According to B2GP-PLYP-D3(BJ)//ωB97X-D3(BJ), the gas-phase dissociative ionization e⁻ + NbH → Nb⁺ + H + 2 e⁻ (remark: not checked against measurements; an atom's spin-orbit lowering may be too small) has a thermochemical reaction threshold ΔE(0 K) of 9.32 eV. According to r²SCAN-D4//ωB97X-D3(BJ), the gas-phase dissociative electron attachment e⁻ + acac → CH3CCHC(O)CH3 + O⁻ (parent molecule: the neutral radical of the acetylacetonato ligand) (remark: not checked against measurements) has a thermochemical reaction threshold ΔE(0 K) of 3.98 eV. According to r²SCAN-D4//ωB97X-D3(BJ), the gas-phase dissociative ionization e⁻ + hmds → (CH3)2SiNSi(CH3)3 + CH3⁺ + 2 e⁻ (parent molecule: bis(trimethylsilyl)aminyl radical) (remark: not checked against measurements) has a thermochemical reaction threshold ΔE(0 K) of 11.73 eV. According to PBE0-D3(BJ)//ωB97X-D3(BJ), the gas-phase dissociative ionization e⁻ + Mg(EtCp) → Mg + EtCp⁺ + 2 e⁻ (remark: not checked against measurements; a ground state's spin is unsure) has a thermochemical reaction threshold ΔE(0 K) of 9.69 eV. At the PBE0-D3(BJ)//ωB97X-D3(BJ) level, the gas-phase dissociative ionization e⁻ + PH2Et → PHEt⁺ (rearranged) + H + 2 e⁻ (remark: not checked against measurements) shows a thermochemical reaction threshold ΔE(0 K) of 11.23 eV. According to B2GP-PLYP-D3(BJ)//ωB97X-D3(BJ), the gas-phase ion-pair formation e⁻ + InMe2(dmp) → InMe(dmp)⁺ + CH3⁻ + e⁻ (dmp: 3-dimethylaminopropyl) (remark: not checked against measurements) has a thermochemical reaction threshold ΔE(0 K) of 7.65 eV. According to B2GP-PLYP-D3(BJ)//ωB97X-D3(BJ), the gas-phase dissociative ionization e⁻ + Rh(MeCp)(C2H4)2 → Rh(C2H4)2 + MeCp⁺ + 2 e⁻ (remark: not checked against measurements; a ground state's spin is unsure) has a thermochemical reaction threshold ΔE(0 K) of 11.71 eV. According to r²SCAN-D4//ωB97X-D3(BJ), the gas-phase dissociative electron attachment e⁻ + GaMe3(PH3) → GaMe2(PH3)⁻ + CH3 (remark: not checked against measurements) has a thermochemical reaction threshold ΔE(0 K) of 2.23 eV. At the r²SCAN-D4//ωB97X-D3(BJ) level, the gas-phase ion-pair process e⁻ + WO2(OH)2 → WO2(OH)⁺ + OH⁻ + e⁻ (remark: not checked against measurements) shows a thermochemical reaction threshold ΔE(0 K) of 12.58 eV. According to B2GP-PLYP-D3(BJ)//ωB97X-D3(BJ), the gas-phase dissociative electron attachment e⁻ + BMe2(AsH3) → BMe2⁻ + AsH3 (remark: not checked against measurements; the neutral has a lower form) has a thermochemical reaction threshold ΔE(0 K) of 0.51 eV. According to r²SCAN-D4//ωB97X-D3(BJ), the gas-phase ion-pair formation e⁻ + Ru(MeCp)H → RuH⁺ + MeCp⁻ + e⁻ (remark: not checked against measurements; a ground state's spin is unsure) has a thermochemical reaction threshold ΔE(0 K) of 10.47 eV. According to CCSD(T)//ωB97X-D3(BJ), the gas-phase dissociative electron attachment e⁻ + WO2(OH) → WO(OH) + O⁻ (remark: not checked against measurements) has a thermochemical reaction threshold ΔE(0 K) of 5.81 eV.